{"formula": "Sn₃Ge₃Si₂", "sg": "Pm", "case": "phosphorus on the tin site (next to 2 Ge, 1 Si and 1 Sn), sublattice concentration 1/12", "xc": "HSE06", "density of states within about 0.4 eV of the Fermi level [states/eV per atom]": 0.149}
{"formula": "V2W2CN3", "sg": "Fmm2", "xc": "optPBE-vdW", "density of states within about 0.4 eV of the Fermi level [states/eV per atom]": 0.311}
{"formula": "Mg-Au-Zn compound Mg₂Au₉Zn", "sg": "P4/mmm", "case": "neutral gold vacancy defect (site 1 of 4), 24-atom simulation cell", "xc": "HSE06", "density of states within about 0.4 eV of the Fermi level [states/eV per atom]": 0.219}
{"formula": "Ti2Ir2In", "sg": "P4/mbm", "case": "neutral In-on-Ti antisite, 30-atom cell", "xc": "r²SCAN", "density of states within about 0.4 eV of the Fermi level [states/eV per atom]": 0.572}
{"formula": "Fe-In-Sn-Pb compound Fe₆In₂Sn₃Pb", "sg": "Imm2", "xc": "HSE06", "remark": "not the ground state", "density of states within about 0.4 eV of the Fermi level [states/eV per atom]": 0.358, "spin polarisation near the Fermi level [%]": -17.55, "largest spin moment on one atom [μB]": 3.013, "energy of mixing from Fe3InSn2 and Fe3InPb2 in the P6/mmm structure [meV/atom]": 3.832}
{"formula": "Ba-Hg compound Ba₂Hg", "sg": "I4/mmm", "xc": "N12", "density of states within about 0.4 eV of the Fermi level [states/eV per atom]": 0.995}
{"formula": "ScGe (scandium germanide)", "sg": "Pnma", "case": "lead on the germanium site, 25% Pb-doped", "xc": "r²SCAN", "density of states within about 0.4 eV of the Fermi level [states/eV per atom]": 0.496}
{"formula": "Fe-Cu-Al compound FeCu₂Al₄", "sg": "I4/mmm", "case": "gallium on the aluminum site, sublattice concentration 1/20", "xc": "EV93", "density of states within about 0.4 eV of the Fermi level [states/eV per atom]": 0.486}
{"formula": "Be12Au", "sg": "I4/mmm", "case": "Li substituting for Au, 1 in 4", "xc": "PBEsol", "density of states within about 0.4 eV of the Fermi level [states/eV per atom]": 0.241}
{"formula": "Au3Cu", "sg": "Pm-3m", "case": "Hf substituting for Au, 1 in 24", "xc": "N12", "density of states within about 0.4 eV of the Fermi level [states/eV per atom]": 0.338}
{"formula": "Mn-Fe compound Mn₅Fe", "sg": "P1", "xc": "vdW-DF-cx", "density of states within about 0.4 eV of the Fermi level [states/eV per atom]": 1.298}
{"formula": "Y₂CuO₄ (yttrium copper oxide)", "sg": "Cmce", "case": "lutetium on the yttrium site, sublattice concentration 1/8", "xc": "HSE06", "density of states within about 0.4 eV of the Fermi level [states/eV per atom]": 0.107}
{"formula": "Zr5Ge3", "sg": "P63/mcm", "case": "Ta substituting for Zr (15-fold site), 5% Ta", "xc": "HSE06", "density of states within about 0.4 eV of the Fermi level [states/eV per atom]": 0.417}
{"formula": "W-Rh-Co compound W₂RhCo", "sg": "I4/mmm", "xc": "LDA", "density of states within about 0.4 eV of the Fermi level [states/eV per atom]": 0.634}
{"formula": "Ti₂SnN (titanium tin nitride)", "sg": "P6₃/mmc", "case": "neutral titanium vacancy defect, 32-atom simulation cell", "xc": "r²SCAN", "density of states within about 0.4 eV of the Fermi level [states/eV per atom]": 0.606}
{"formula": "delafossite PdCoO₂", "sg": "R3̄m", "case": "hafnium on the palladium site, sublattice concentration 1/7", "xc": "LDA", "density of states within about 0.4 eV of the Fermi level [states/eV per atom]": 0.342}